Calculated properties

We ran r2SCAN+rVV10 on a substrate-free Hf0.5Zr0.5O2 film with a thickness of 12 cation layers, cut parallel to the (101) plane of the polar Pca21 crystal (polarization along c, alternating Hf and Zr planes, 1×2 supercell, 1 O²⁻ moved from the negative to the positive surface per 74 Å² cell) (remark: not checked against measurements) and found that its average bond length of 2-fold coordinated O at the negative polar surface is 2.03 Å, its ⟨q_Bader⟩ of O bound to 2 cations at the P− face is -1.28 e, its average bond length of 3-fold coordinated O at the negative polar surface is 2.13 Å and its ⟨q_Bader⟩ of O bound to 3 cations at the P− face is -1.31 e.
We ran r2SCAN+rVV10 on a substrate-free HfO2 film with a thickness of 3 cation layers, cut parallel to the (111) plane of the polar Pca21 crystal (c as the polar axis, unpassivated) (remark: not checked against measurements) and found that its average bond length of 2-fold coordinated O at the negative polar surface is 1.98 Å, its ⟨q_Bader⟩ of O bound to 2 cations at the P− face is -1.25 e, its average bond length of 3-fold coordinated O at the negative polar surface is 2.13 Å, its ⟨q_Bader⟩ of O bound to 3 cations at the P− face is -1.33 e, its average bond length of 4-fold coordinated O at the negative polar surface is 2.19 Å and its ⟨q_Bader⟩ of O bound to 4 cations at the P− face is -1.33 e.